We ran HSE03 on a (11-20) film of PdNi (about 8 Å thick) and found that its work function φ is 4.47 eV. When a sheet of ScSbSe2Te (space group Cm) (3 layers) is calculated with r2SCAN+rVV10 (remark: doubtful), the work function φ is 4.54 eV. When a (010) slab of RuIrCo$_{3}$ (≈7-Å-thick layer, indices in the ordered crystal's lattice basis) is calculated with HSE (remark: doubtful), the work function φ is 4.43 eV. When the (0001) surface of TiCu3 (space group P63/mmc) (8.3 Å film) is calculated with r²SCAN, the work function φ is 4.53 eV. When the Hf$_{3}$TaNi$_{2}$ (110) surface (space group Fmm2) (4.4-Å-thick slab) is calculated with HSE, the work function φ is 3.86 eV. We ran rev-vdW-DF2 on the Hf$_{3}$SiC (110) surface (space group Cmcm) (13.0-Å-thick slab) and found that its work function φ is 3.69 eV. When the Au$_{2}$Pd$_{3}$Sn$_{2}$ (001) surface (space group C2/m) (6.5-Å-thick slab) is calculated with r2SCAN+SOC, the work function φ is 4.54 eV. We ran r2SCAN+SOC on the Pd$_{3}$CuZn (001) surface (space group Cmcm) (4.0-Å-thick slab) and found that its work function φ is 5.01 eV. We ran mBEEF on the La$_{4}$AgZn$_{2}$Al (10$\bar{1}$0) surface (space group R$\bar{3}$m) (6.1-Å-thick slab) and found that its work function φ is 3.03 eV. When the Pu$_{2}$Ni$_{2}$In (100) surface (space group P4/mbm) (14.2-Å-thick slab) is calculated with GGA-PBEsol (remark: not the ground state), the work function φ is 3.06 eV. We ran HISS on the (110) surface of Ta3W5 (space group P4/mmm) (4.5 Å film) and found that its work function φ is 4.87 eV. We ran vdW-DF2 on the HfCoSi (010) surface (space group Pnma) (7.6-Å-thick slab) and found that its work function φ is 4.67 eV. When the WMo$_{2}$Ge$_{6}$ (010) surface (space group Immm) (8.2-Å-thick slab) is calculated with GGA-PBEsol, the work function φ is 4.50 eV. When the Ti$_{2}$TaMo$_{2}$ (0001) surface (space group R$\bar{3}$m) (4.6-Å-thick slab) is calculated with SCAN+rVV10, the work function φ is 3.82 eV. We ran HISS on the Ti$_{3}$Ru$_{2}$Pt (101) surface (space group P4/mmm) (11.7-Å-thick slab) and found that its work function φ is 3.58 eV. We ran DFT-LDA on the Zr$_{3}$N$_{2}$ (11$\bar{2}$0) surface (space group R3m) (8.0-Å-thick slab) and found that its work function φ is 3.46 eV. We ran HSE on the CaIrP (100) surface (space group I4$_{1}$md) (8.3-Å-thick slab) and found that its work function φ is 3.29 eV. We ran r²SCAN on a (100) slab of FeSb$_{2}$O$_{6}$ (thickness ≈ 9 Å, S substituted for the outermost O) and found that its work function φ is 5.54 eV. We ran HSE on a (100) surface slab of Cu2CeSi2 (~8 Å thick, outermost Ce replaced by La) and found that its work function φ is 3.83 eV. We ran r2SCAN+rVV10 on the Fe$_{2}$Ni$_{7}$ (0001) surface (space group P$\bar{3}$1m) (12.0-Å-thick slab) and found that its work function φ is 4.97 eV. When the (001) surface of Zr6Ru5Pd (space group Immm) (13.8 Å film) is calculated with r²SCAN, the work function φ is 4.10 eV. We ran DFT-LDA on the HfMoSb$_{4}$ (010) surface (space group Cm) (5.4-Å-thick slab) and found that its work function φ is 4.50 eV. When the Y$_{6}$AsN$_{2}$S$_{2}$ (110) surface (space group C2/m) (15.9-Å-thick slab) is calculated with HSE, the work function φ is 2.80 eV. When the HfRhNiSn (110) surface (space group F$\bar{4}$3m) (9.0-Å-thick slab) is calculated with HSE, the work function φ is 4.11 eV.